1. VOF$_3$ (001) surface [P2$_1$/c, monoclinic], terminated by F over F, from the bulk band edges: HSE06 hybrid DFT ionization potential (IP) 11.44 eV
2. NaMn(CN)$_3$ (11-20) surface [R-3, rhombohedral], terminated by N (out of CN$_2$) over C, N, CN (out of CN$_2$), C, Na$_2$Mn$_2$, C and CN$_2$, from the bulk band edges: r2SCAN meta-GGA ionization potential (IP) 5.75 eV
3. Ba$_6$SnNb$_4$O$_{18}$ (10-14) surface [R-3m, rhombohedral], terminated by BaO over Ba, from the bulk band edges: r2SCAN meta-GGA ionization potential (IP) 4.97 eV
4. YGaF6 [Fm-3m], (100) surface, ending in F over YGaF4, from the bulk band edges: HSE06 hybrid DFT ionization potential (IP) 11.82 eV
5. Ag$_2$InGaTe$_4$ (001) surface [I-4, tetragonal], terminated by half a plane of Te over AgGa, from the bulk band edges: r²SCAN+rVV10 ionization potential (IP) 4.87 eV
6. Sr2CoMoO6 [C2/m], (20-1) surface, ending in half a plane of Co over O, from the bulk band edges: r²SCAN+U ionization potential (IP) 4.58 eV
7. La2CuO4 [Cmce], (110) surface, ending in Cu over La, from the bulk band edges: HSE06 hybrid DFT ionization potential (IP) 5.16 eV
8. Sr5As4 [Cmce], (110) surface, ending in half a plane of Sr over Sr and As, from the bulk band edges: r²SCAN+rVV10 ionization potential (IP) 2.90 eV
9. Na$_2$CO$_3$ (110) surface [C2/m, monoclinic], terminated by half a plane of Na over O, from the bulk band edges: r2SCAN meta-GGA ionization potential (IP) 4.43 eV
10. Li$_2$ZrF$_6$ (0001) surface [P-31m, trigonal], terminated by half a plane of Li over 3 F, from the bulk band edges: r2SCAN meta-GGA ionization potential (IP) 8.36 eV
11. thortveitite-type Sc$_2$Ge$_2$O$_7$ (110) surface, terminated by 2 O over Sc, from the bulk band edges: HSE06 hybrid DFT ionization potential (IP) 8.81 eV
12. SrSi$_7$N$_{10}$ (100) surface [Pc, monoclinic], terminated by half a plane of Sr over N, from the bulk band edges: r2SCAN meta-GGA ionization potential (IP) 5.62 eV
13. hexagonal WSi$_2$ (10-10) surface, terminated by 2 Si over Si, from the bulk band edges: r2SCAN meta-GGA ionization potential (IP) 4.46 eV
14. Ca$_{10}$V$_3$O$_{12}$(PO$_4$)$_3$F$_2$ (0001) surface [P-6, hexagonal], terminated by half a plane of Ca over 3 O and Ca$_3$V$_3$O$_6$F, from the bulk band edges: r2SCAN meta-GGA ionization potential (IP) 6.60 eV
15. Sr5Mo2N7 [P-1], (010) surface, ending in Sr over N and N, from the bulk band edges: HSE06 hybrid DFT ionization potential (IP) 2.17 eV
16. Ag$_2$CdGeS$_4$ (101) surface [I-42m, tetragonal], terminated by half a plane of Cd over S, from the bulk band edges: r2SCAN meta-GGA ionization potential (IP) 5.66 eV